Calculated properties

[r²SCAN+rVV10] α-In₂Se₃-structured In₂Te₃ single layer, in a form that is polar, but stacked as AbBaC, on its own relaxed lattice (remark: not checked against measurements): energy difference ΔE with respect to the polar phase = 10.86 meV per 5-atom cell
[DFT (PBEsol)] single-layer α-In₂Se₃-structured In₂Se₂Te with atomic planes Se/In/Te/In/Se from the bottom up, in a form with sixfold metals and the middle anion centred (AbCaB), on its own relaxed lattice (remark: not checked against measurements; rough, as the gap is nearly or fully closed; the gap closes away from the polar form, so it's sensitive to the k-mesh): energy difference ΔE with respect to the polar phase = -85.65 meV per 5-atom cell
[DFT (PBEsol)] AlInTe₃ quintuple layer of α-In₂Se₃ type (Te-In-Te-Al-Te from the top), the polar form is the one with its fourfold metal below, in a form with sixfold metals and the middle anion centred (AbCaB), on its own relaxed lattice (remark: not checked against measurements; the gap closes away from the polar form, so it's sensitive to the k-mesh): energy difference ΔE with respect to the polar phase = 14.82 meV per 5-atom cell
[DFT (r2SCAN)] single-layer AlGaSe₂Te with the α-In₂Se₃ structure, layer sequence Se–Al–Te–Ga–Se from the bottom, the polar form is the one with its fourfold metal below, in a form with sixfold metals and the middle anion off-centre, on its own relaxed lattice (remark: not checked against measurements; the gap closes away from the polar form, so it's sensitive to the k-mesh; the polar form is unstable): energy difference ΔE with respect to the polar phase = -107.35 meV per 5-atom cell
[DFT (r2SCAN)] α-In₂Se₃-type In₂SSe₂ QL, atomic order S-In-Se-In-Se (bottom first), the polar form is the one with its fourfold metal below, in a form that is polar, but stacked as AbBaC, on its own relaxed lattice (remark: not checked against measurements): energy difference ΔE with respect to the polar phase = 2.88 meV per 5-atom cell